DFT results

Calculations on Hg2In2PaI6 (C2/m) with r2SCAN+rVV10 yield a Vzz(Hg) of -3.15 ×10²¹ V/m², a mercury electric field gradient (EFG) asymmetry parameter of 0.90, a Hg NQCC (absolute value) of 29.5 MHz and a frequency of the uppermost Hg NQR line of 16.6 MHz.
Calculations on Ga₈IrLa₂ (P4/mmm) with r2SCAN yield a Vzz(La) of -0.25 ×10²¹ V/m², a La NQCC (absolute value) of 1.24 MHz, a frequency of the uppermost La NQR line of 0.265 MHz, a Vzz(Ir) of -2.94 ×10²¹ V/m² and an iridium electric field gradient (EFG) asymmetry parameter of 0.00.
With r2SCAN, we obtain for Al₅Au₂Ca (Immm) a Vzz(Au) of -5.80 ×10²¹ V/m² and a gold electric field gradient (EFG) asymmetry parameter of 0.69.
Calculations on Cu2Au2Zn7 (C2/m) with r2SCAN yield a Vzz(Au) of 12.8 ×10²¹ V/m² and a gold electric field gradient (EFG) asymmetry parameter of 0.12.
Calculations on Ba2Ni2Zn (C2/m) with r2SCAN+rVV10 yield a Vzz(Ba) of -7.27 ×10²¹ V/m², a barium electric field gradient (EFG) asymmetry parameter of 0.48, a Ba NQCC (absolute value) of 41.5 MHz, a frequency of the uppermost Ba NQR line of 21.5 MHz, a Vzz(Ni) of 4.94 ×10²¹ V/m² and a nickel electric field gradient (EFG) asymmetry parameter of 0.02.
Calculations on Mg16AuZn12 (Cm) with r2SCAN yield a Vzz(Au) of 13.3 ×10²¹ V/m², a gold electric field gradient (EFG) asymmetry parameter of 0.35, an Au NQCC (absolute value) of 176 MHz and a frequency of the uppermost Au NQR line of 89.8 MHz.
Calculations on PtCuZn (Imm2) with r2SCAN yield a Vzz(Pt) of -18.6 ×10²¹ V/m² and a platinum electric field gradient (EFG) asymmetry parameter of 0.39.
With r2SCAN, we obtain for BaRhIrGe2 (I-4m2) a Vzz(Ir) of 10.1 ×10²¹ V/m², an iridium electric field gradient (EFG) asymmetry parameter of 0.00, an Ir NQCC (absolute value) of 200 MHz and a frequency of the uppermost Ir NQR line of 100 MHz.
With r2SCAN, we obtain for PbCrOsO6 (P312) a Vzz(Os) of -15.9 ×10²¹ V/m², an osmium electric field gradient (EFG) asymmetry parameter of 0.00, an Os NQCC (absolute value) of 332 MHz and a frequency of the uppermost Os NQR line of 166 MHz.
Calculations on AuAg₃Sr₂Sb₄ (P-4m2) with r2SCAN+rVV10 yield a Vzz(Au) of -5.27 ×10²¹ V/m² and a gold electric field gradient (EFG) asymmetry parameter of 0.00.
With r2SCAN+rVV10, we obtain for AgPtBaSb₂ (P4/nmm) a Vzz(Pt) of -9.56 ×10²¹ V/m² and a platinum electric field gradient (EFG) asymmetry parameter of 0.00.
Calculations on YIrSi2 (Cmcm) with r2SCAN yield a Vzz(Ir) of 4.73 ×10²¹ V/m², an iridium electric field gradient (EFG) asymmetry parameter of 0.32, an Ir NQCC (absolute value) of 93.2 MHz and a frequency of the uppermost Ir NQR line of 47.4 MHz.
With r2SCAN, we obtain for Ir₃YB₄ (P6₃/m) a Vzz(Ir) of 15.3 ×10²¹ V/m², an iridium electric field gradient (EFG) asymmetry parameter of 0.44, an Ir NQCC (absolute value) of 301 MHz and a frequency of the uppermost Ir NQR line of 155 MHz.
With r2SCAN, we obtain for MnIrGa (Pnma) a Vzz(Ir) of 11.9 ×10²¹ V/m² and an iridium electric field gradient (EFG) asymmetry parameter of 0.48.
With r2SCAN, we obtain for La3IrGa (C2/m) a Vzz(Ir) of -7.29 ×10²¹ V/m², an iridium electric field gradient (EFG) asymmetry parameter of 0.77, an Ir NQCC (absolute value) of 144 MHz and a frequency of the uppermost Ir NQR line of 78.8 MHz.
With r2SCAN+rVV10, we obtain for KNaHgTe2 (I-4m2) a Vzz(Hg) of -0.36 ×10²¹ V/m², a mercury electric field gradient (EFG) asymmetry parameter of 0.00, a Hg NQCC (absolute value) of 3.34 MHz and a frequency of the uppermost Hg NQR line of 1.67 MHz.